Calculated properties

the study of adsorption in BEEF-vdW (on RPBE's structures) run on eta-MgZn2 (10-10) surface [P63/mmc], slab: large finished: BEEF-vdW ensemble spread of the Cl* binding energy = 0.24 eV, BEEF-vdW ensemble spread in ΔE_ads(OH) = 0.34 eV, Bayesian error estimate (BEEF-vdW) for the difference in chlorine and OH adsorption energies = 0.14 eV
the study of adsorption in BEEF-vdW (on RPBE's structures) run on Zn2Al (105) surface [I4/mmm], slab: large finished: BEEF-vdW ensemble spread of the Cl* binding energy = 0.15 eV, BEEF-vdW ensemble spread in ΔE_ads(OH) = 0.25 eV, Bayesian error estimate (BEEF-vdW) for the difference in chlorine and OH adsorption energies = 0.16 eV